Formula	Symmetry	Case	Functional	Remark	Result
monoclinic (P21/c) Hf0.5Zr0.5O2 with Nd on 12.5% of the cation sites and compensating vacancies on 3.12% of the O sites	-	stress-free, one quasi-random Hf14Zr14Nd4O62 cell	LDA	not checked against measurements	mean high-frequency relative permittivity 5.03
free-standing ZrO2 slab (parent phase: polar orthorhombic Pca21, orientation: (001), cation layers: 6)	-	polar axis c, with 1 × (O²⁻ added on the positive face and O²⁻ taken off on the negative face) per 27 Å² cell, faces named by its polarization as cut	r²SCAN on r²SCAN+rVV10 geometries	not checked against measurements; the film left that phase as it relaxed, and what it became depends on the search	slab energy in excess of the bulk crystal divided by the total area of both surfaces 1.619 J/m2; energy with respect to the bulk monoclinic (P21/c) phase 499.6 meV per cation; electron potential energy in vacuum outside the positive polar surface minus that outside the negative one -0.27 eV
O_Ni defect 4.3 Å beneath the Al-terminated (100) surface of NiAl	-	O relaxes off the site	rev-vdW-DF2	this method missed its lab check on pure metals; the clean slab may be magnetic	O-for-Ni replacement energy (reservoirs: gaseous H2O minus H2, ferromagnetic bulk Ni) 0.95 eV
gaseous V(SH)4	-	name: tetrakis(sulfanyl)vanadium	ωB97X-D3(BJ)	-	q_Hirshfeld(V) 0.22 e; Hirshfeld fragment charge per hydrosulfido ligand -0.05 e; Hirshfeld spin population on the V atom 1.04; Hirshfeld spin population on each sulfanyl ligand -0.01
w-Al0.67Sc0.33N:Ga with Ga at 33.3% of cation sites	-	stress-free, one quasi-random Sc16Al16Ga16N48 cell, single domain	r2SCAN	the same calculation in r2SCAN+rVV10 missed its lab check	d33 15.0 pm/V; d31 -5.7 pm/V; d15 -2.7 pm/V; effective piezoelectric coefficient d33,f of a clamped film along c 8.71 pm/V
MoO2Cl2 adsorbed on the clean Ir(111) surface	-	coverage 0.98 per nm², reacted: split into MoO2Cl (on Ir) and Cl (on Ir), 1 Mo-Cl bond opened	rev-vdW-DF2	the same calculation in r2SCAN+rVV10 missed its lab check; other products may be lower	adsorption energy of the reacted state relative to the gas-phase molecule (negative if exothermic) -2.15 eV
monolayer MoS2 with O_S substitutions at a density of 11.5 nm⁻²	-	1.40 nm² cell	r²SCAN+rVV10	-	total number of ruptured back bonds in the cell 0.0
AlMe2Cl adsorbed on amorphous SiO2 with 2.1 OSiMe3 and 2.1 OH per nm²	-	coverage 0.69 per nm², intact	RPA@PBEsol//r²SCAN+rVV10	not checked against measurements; distant slab atoms move, so it may depend on the cell's size; one small patch, and a learned potential made the glass; counts from the monomer, though the vapour can be largely dimers; the surface is metastable, as it has a lower form	binding energy to the surface (negative if bound) -1.16 eV
free-standing HfO2 slab (parent phase: polar orthorhombic Pca21, orientation: (111), cation layers: 5)	-	polar axis c, with 4 H2O taken up on each face and 1 × (H⁺ taken off on the positive face and H⁺ added on the negative face) per 45 Å² cell	r²SCAN+rVV10	not checked against measurements	average bond length of 3-fold coordinated O at the positive polar surface 2.12 Å; average Bader charge of O_3c on the P+ surface -1.31 e; average bond length of 4-fold coordinated O at the positive polar surface 2.16 Å; average Bader charge of O_4c on the P+ surface -1.33 e; mean metal–OH distance for OH bonded to 1 metal atom at the positive polar face 2.10 Å; average net Bader charge of 1-fold cation-coordinated OH at the positive polar surface -0.68 e
ZnInGaO4	R3m, no. 160	point defect Fe_{i}, ordered model, charge +3, 5 unpaired electrons, no free-carrier scattering, 1e20 defects/cm³	PBEsol (partly with r²SCAN force constants) + T-matrix and Boltzmann transport	the same calculation in r2SCAN missed its lab check on dopants that give free carriers; the defect's scattering is probably a little low; leaves out scattering by the defect's spin or reorientation; the real, disordered material conducts heat much less well	mean phonon relaxation rate due to defect scattering at 0.5 THz 0.097 ns⁻¹; mean phonon relaxation rate due to defect scattering at 1 THz 1.7 ns⁻¹; mean phonon relaxation rate due to defect scattering at 1.5 THz 72 ns⁻¹; mean phonon relaxation rate due to defect scattering at 2 THz 70 ns⁻¹; mean phonon relaxation rate due to defect scattering at 3 THz 150 ns⁻¹; mean phonon relaxation rate due to defect scattering at 4 THz 140 ns⁻¹
In-Ga-O in the amorphous phase (In:Ga at. ratio 1:2)	-	O atom (bonded to 2 In and 2 Ga; 3.77 Å from the defect) at an O vacancy holding one H (charge -1; as H on metal; the missing O was bonded to 2 In and 2 Ga; nearest metals Ga at 1.9 Å, Ga at 2.4 Å, In at 2.5 Å, In at 2.6 Å and In at 2.7 Å)	r2SCAN	such values missed their lab check; a learned potential made the glass; metals trap two of the electrons, and in HSE06 such forms are almost never as stable as charge +1	oxygen-17 quadrupolar coupling C_Q -1.96 MHz; quadrupolar asymmetry 0.64
N migration along the hcp Ru (11-21)[1-100] symmetric tilt GB	-	-	r2SCAN	this method missed its lab check	diffusion barrier of interstitial N along [1-100] 0.90 eV; diffusion barrier of interstitial N along [11-2-6] 0.90 eV